crystal & case & functional & remark & result \\
\hline
(2×2)-O_hcp/Ru(0001) at θ_O = 0.25 & surface Ru atom (bonded to H and 9 Ru; 1.2 Å below the adsorbate-free surface's top heavy atom) beside reacted AlH3(NMe3) (split into C3H11AlN (on O and Ru) and H (on Ru)), adsorption density 0.99 nm⁻² & r2SCAN ΔSCF on r2SCAN+rVV10 geometries & its lab check passed, but had no case like this; other products may be lower & core-level Ru 3d5/2 binding energy (from the Fermi level, calibrated to one measured line) 279.49 eV; core-level Ru 3d5/2 binding-energy shift (relative to the substrate's own line) -0.51 eV; initial-state part of the Ru 3d5/2 shift (relative to the substrate's own line) -0.44 eV; final-state (screening) part of the Ru 3d5/2 shift (relative to the substrate's own line) -0.07 eV \\
bare RuAl(110) & surface Ru atom (bonded to 6 Al and 4 Ru, and to Cl and Mo of the adsorbate; 0.2 Å above the adsorbate-free surface's top heavy atom) beside reacted MoOCl4 (split into Cl3MoO (on Al and Ru) and Cl (on Al and Ru)), coverage 1.00 per nm² & PBEsol ΔSCF on r2SCAN+rVV10 geometries & its lab check passed, but had no case like this; its calibration, in a metal, may not carry over; other products may be lower & core-level Ru 3d5/2 binding energy (from the Fermi level, calibrated to one measured line) 278.92 eV \\
hydrogen-passivated Si0.5Ge0.5(100)-2×1 surface (one H on each dimer atom) & Ru atom (in C12H15Ru; bonded to H and 7 C, and to Si of the surface) of reacted (benzene)(1,3-cyclohexadiene)ruthenium (turned into C12H15Ru (with H from the slab, on Si)), adsorption density 0.82 nm⁻² & r2SCAN ΔSCF on r2SCAN+rVV10 geometries & its lab check passed, but had no case like this; one random arrangement of the alloy; its calibration, in a metal, may not carry over; other products may be lower; less sure for a transition metal in a compound & core-level Ru 3d5/2 binding energy (from the vacuum level of the adsorbate-free surface, calibrated to one measured line) 284.71 eV \\